First-principles data

PBEsol gives Al1 Cu1 Ir1 Nb1 [F-43m, No. 216] a Hill shear modulus of 33.14 GPa, a Hill Young's modulus EH of 94.56 GPa, a second-order elastic constant C11 of 222.4 GPa, a second-order elastic constant C12 of 211.2 GPa, a second-order elastic constant C44 of 85.52 GPa and a Poisson's ratio νH in the Hill approximation of 0.427.

PBEsol+DMFT predicts that Cr3 Cs1 Rb2 Se6 [Cm, No. 8] has a max. long-lived d moment (PM state) of 3.279 μ_B and a largest instantaneous d-shell moment m_inst of 3.470 μ_B.

PBEsol predicts that a (110) slab of Co3 Fe1 Ge1 [Cmcm, No. 63] (7.6 Å film) has a density of states within about 0.2 eV of the Fermi energy of 1.006 states/eV per atom, a spin polarization P close to the Fermi level of -51.58 % and a largest on-site spin moment of 2.877 μ_B.

PBEsol gives a (010) slab of In2 N3 Sc1 [Immm, No. 71] (9.3 Å film) a conduction band minimum below the vacuum level of 3.52 eV.

PBEsol gives Bi_Mg (site 1 of 3) in Mg3 O8 Sc2 Si1 [Cm, No. 8] (1 in 6) (remark: doubtful: this method may have relaxed the cell to another structure than the given one) a ΔE_sub of 6.01 eV.

PBEsol predicts that Se_C (site 1 of 7) in 21R-SiC [R3m, No. 160] (14.3% Se) (remark: doubtful) has a net spin magnetic moment per cell of 0.161 μ_B and a largest on-site spin moment of 0.065 μ_B.

HSE06 predicts that a (001) slab of Au2 I4 Rb1 Tl1 [I222, No. 23] (4.3 Å film) has a calculated minimum direct band gap of 4.117 eV.

r²SCAN+rVV10 predicts that Hf5SSe8Te [Cm] has a volume of 25.7 Å^3/atom.